Calculations on Mg7Pt2C (I4/mmm) with DFT-r2SCAN yield a planar-surface αs of 24 %, a −Re(ε)/Im(ε) at a wavelength of 532 nm of 1.42, a reflectance (532 nm) of 76 % and a T_vis (daylight, 10 nm thick film) of 24 %.
With r2SCAN+rVV10, we obtain for C3Cl2Hf4 (P-3m1, #164) a planar-surface αs of 54 %, a −Re(ε)/Im(ε) at a wavelength of 633 nm of 0.19, a reflectance (633 nm) of 35 %, a T_vis (daylight, 10 nm thick film) of 61 % and a reflectivity difference ΔR between polarisations at λ = 633 nm of 28 points.
With DFT-r2SCAN, we obtain for BiSn2Te2 (R-3m, #166) a planar-surface αs of 19 %, a −Re(ε)/Im(ε) at a wavelength of 300 nm of 2.00, a reflectance (300 nm) of 72 % and a T_vis (daylight, 10 nm thick film) of 20 %.
With DFT-r2SCAN, we obtain for Zr4GeP3 (Pm-3m) a planar-surface αs of 47 %, a −Re(ε)/Im(ε) at a wavelength of 800 nm of 0.00, a reflectance (800 nm) of 47 %, a T_vis (daylight, 10 nm thick film) of 33 % and a reflectivity difference ΔR between polarisations at λ = 800 nm of 0 points.
Calculations on HfSSi (P4/nmm, #129) with r2SCAN+rVV10 yield a planar-surface αs of 54 %, a −Re(ε)/Im(ε) at a wavelength of 633 nm of 0.00, a reflectance (633 nm) of 44 %, a T_vis (daylight, 10 nm thick film) of 33 % and a reflectivity difference ΔR between polarisations at λ = 633 nm of 6 points.
Calculations on CaIn6Sn2 (Fmmm) with DFT-r2SCAN yield a planar-surface αs of 16 %, a −Re(ε)/Im(ε) at a wavelength of 633 nm of 1.83, a reflectance (633 nm) of 85 %, a T_vis (daylight, 10 nm thick film) of 18 %, a reflectivity difference ΔR between polarisations at λ = 633 nm of 0 points and an imaginary part of the interband dielectric function averaged over 800–2500 nm of 83.2.
Calculations on SbSc2 (P4/nmm, #129) with DFT-r2SCAN yield a planar-surface αs of 55 %, a −Re(ε)/Im(ε) at a wavelength of 555 nm of 0.00, a reflectance (555 nm) of 33 %, a T_vis (daylight, 10 nm thick film) of 43 %, a reflectivity difference ΔR between polarisations at λ = 555 nm of 7 points and a ratio of the second-largest to the largest principal plasma energy of 1.
Calculations on YPt2Al2 (P4/nmm) with DFT-r2SCAN yield a planar-surface αs of 37 %, a −Re(ε)/Im(ε) at a wavelength of 633 nm of 0.65, a reflectance (633 nm) of 63 % and a T_vis (daylight, 10 nm thick film) of 36 %.
With r2SCAN+rVV10, we obtain for ZrTe3 (P21/m) a planar-surface αs of 57 %, a −Re(ε)/Im(ε) at a wavelength of 1550 nm of 0.05, a reflectance (1550 nm) of 43 % and a reflectivity difference ΔR between polarisations at λ = 1550 nm of 52 points.
Calculations on Pt2Al (Pnma) with r2SCAN+rVV10 yield a planar-surface αs of 40 %, a −Re(ε)/Im(ε) at a wavelength of 633 nm of 0.17, a reflectance (633 nm) of 60 %, a T_vis (daylight, 10 nm thick film) of 23 %, a reflectivity difference ΔR between polarisations at λ = 633 nm of 14 points and an imaginary part of the interband dielectric function averaged over 800–2500 nm of 38.5.
With DFT-r2SCAN, we obtain for BaGa6 (Cmmm, #65) a planar-surface αs of 24 %, a −Re(ε)/Im(ε) at a wavelength of 633 nm of 0.81, a reflectance (633 nm) of 76 %, a T_vis (daylight, 10 nm thick film) of 16 % and a reflectivity difference ΔR between polarisations at λ = 633 nm of 18 points.
Calculations on PoTe3Th (P4/nmm, #129) with DFT-r2SCAN yield a planar-surface αs of 45 %, a −Re(ε)/Im(ε) at a wavelength of 633 nm of 0.18, a reflectance (633 nm) of 54 % and a T_vis (daylight, 10 nm thick film) of 46 %.